{"compound": "C3Ca3Se", "space_group": "Cmmm, orthorhombic", "system": "+1% uniaxial deformation along [010]", "method": "HSE", "maximum first-shell Se–neighbour separation r_max [Å]": 2.997, "⟨ε⊥⟩ [%]": -0.121}
{"compound": "Cs4Pt2S2SeTe", "space_group": "Cm, monoclinic", "system": "at 8 GPa", "method": "r²SCAN", "maximum first-shell Se–neighbour separation r_max [Å]": 2.462, "dilatation ΔV/V [%]": -16.71}
{"compound": "Mg8SSeTe6", "space_group": "Pm, monoclinic", "system": "-1% uniaxial deformation along [010]", "method": "HSE", "maximum first-shell Se–neighbour separation r_max [Å]": 2.585, "⟨ε⊥⟩ [%]": 0.335}
{"compound": "orthorhombic antimony selenide", "space_group": "Pnma, orthorhombic", "system": "biaxially strained by -1% in the (010) plane", "method": "HSE06+D3", "maximum first-shell Se–neighbour separation r_max [Å]": 2.779, "out-of-plane strain ε⊥ for the (010) orientation [%]": 0.416}